Computed values

We ran PBE0-D3(BJ)//ωB97X-D3(BJ) on the reactant complex (RC) for the ligand-exchange reaction GeH(CH3)3 + Al(CH3)3 → Ge(CH3)4 + AlH(CH3)2 in the gas phase (singlet) (remark: not checked against measurements) and found that its ΔH(298 K) relative to separated reactants is -32.1 kJ/mol.
When the reactant complex of the gas-phase ligand exchange Cu(iPr-amd) + SiH2I2 → CuI + SiH2IN(C(CH3)(NCH(CH3)2))(CH(CH3)2) (singlet; iPr-amd: N,N'-diisopropylacetamidinate) is calculated with PW6B95-D3(BJ)//ωB97X-D3(BJ) (remark: not checked against measurements), the ΔH(298 K) relative to separated reactants is -101.1 kJ/mol.
When the RC of the gas-phase protolysis Cu(acac)2 + (CH3)2NNH2 -> Cu(CH3N(CH3)NH)(acac) + Hacac (doublet; Hacac: acetylacetone (enol), acac: acetylacetonate) is calculated with ωB97M-V//ωB97X-D3(BJ) (remark: not checked against measurements), the ΔH(298 K) relative to separated reactants is -59.9 kJ/mol.
When the pre-reaction complex for the gas-phase abstraction reaction ReF6 + SiCl3 → ReF5 + SiCl3F (triplet) is calculated with PW6B95-D3(BJ)//ωB97X-D3(BJ) (remark: not checked against measurements; strong spin-orbit coupling is left out), the ΔH(298 K) relative to separated reactants is -9.9 kJ/mol.
We ran PBE0-D3(BJ)//ωB97X-D3(BJ) on the product complex of the gas-phase protolysis Ir(CH2CHCHCH2)Cp + N2H4 → Ir(CH2CHCHCH2)(NH2NH) + CpH (singlet) (remark: not checked against measurements) and found that its ΔH(298 K) relative to separated reactants is 67.5 kJ/mol.
We ran r2SCAN-D4//ωB97X-D3(BJ) on an intermediate of the gas-phase ligand exchange Rh(EtCp)(chd) + AlH3 → RhH(chd) + AlH2(EtCp) (singlet, with both the old and the new bonds; chd: 1,3-cyclohexadiene) (remark: not checked against measurements) and found that its ΔH(298 K) relative to separated reactants is -91.2 kJ/mol.
We ran PBE0-D3(BJ)//ωB97X-D3(BJ) on the pre-reaction complex for the gas-phase abstraction reaction SnCl2 + CH3 → SnCl + CH3Cl (doublet) (remark: not checked against measurements) and found that its ΔH(298 K) relative to separated reactants is -96.7 kJ/mol.
We ran r2SCAN-D4//ωB97X-D3(BJ) on an intermediate of the gas-phase ligand exchange TaH(CH3)2Cl2 + BH3 → TaH2(CH3)Cl2 + BH2CH3 (singlet, with both the old and the new bonds) (remark: not checked against measurements) and found that its ΔH(298 K) relative to separated reactants is -158.4 kJ/mol.